Compound, Case, Theory, Remark, Result
a regular O atom near the interface of amorphous Al2O3 on amorphous InGaZn4O7, "5.1 Å into the amorphous Al2O3 from interface 2, total charge +1, reaction: O-H → H on another O, sought towards the channel's middle", r2SCAN + transition-state theory with a kT/h prefactor, one path at one site in one model; the products have a lower arrangement; not checked against measurements, log10 of the ZPE-corrected reverse rate constant in s⁻¹ at 125 °C 6.7; log10 of the ZPE-corrected reverse rate constant in s⁻¹ at 400 °C 9.4
N at the [1-10]-tilt Σ3 (111) symmetric grain boundary in bcc Mo, "interstitial, 1.45 solute atoms/nm²", r²SCAN, -, "nearest-neighbor N-Mo distance (shortest) 2.11 Å; Q_Bader of solute N -1.50 e; increase in normal expansion over the pure, solute-free grain boundary 0.07 Å"